{"formula": "LaRu2Cd2B", "sg": "No. 123", "case": "biaxial ε_∥ = +1.5%, (001) plane", "xc": "optB88-vdW", "average volume per atom [Å³ per atom]": 19}
{"formula": "BaMn4O6", "sg": "P-4m2", "xc": "PBE+U", "formation enthalpy [eV per atom]": -1.9}
{"formula": "Fe2CoNi", "sg": "No. 65", "xc": "TPSS", "calculated energy band gap [eV]": 0.0}
{"formula": "BiSbSe3", "case": "sheet", "xc": "TPSS", "calculated E_g^dir [eV]": 1.145}
{"formula": "natisite-type lithium titanium silicate", "case": "biaxial ε_∥ = -0.75%, (001) plane", "xc": "PBE", "direction-averaged hole mass m_h (harmonic mean) [m_0]": 1.587, "ΔE vs. the undeformed cell [meV/atom]": 0.788, "⟨σ_∥⟩ (tension positive) [GPa]": -1.624}
{"formula": "SiS2", "sg": "P21/c", "xc": "PBE+D3(BJ)", "lowest zone-center optical phonon frequency (negative if imaginary) [cm⁻¹]": 80.36, "average electronic part of the relative permittivity": 4.798}
{"formula": "Co3Pt2Cu3", "sg": "P-4m2", "xc": "PBEsol", "a [Å]": 3.642, "cell parameter along the c axis [Å]": 7.272, "crystal density [g/cc]": 13.04, "average nearest-neighbor distance [Å]": 2.556, "shortest Pt–neighbor distance in the first coordination shell [Å]": 2.542, "longest Pt bond length in the first coordination shell [Å]": 2.605}
{"formula": "GaBNP", "sg": "No. 156", "case": "at 4 gigapascals", "xc": "SCAN", "mean density of states in a window of roughly ±0.2 eV centred on E_F [states/eV per atom]": 0.151, "average band velocity magnitude at E_F [10⁵ m/s]": 12.21}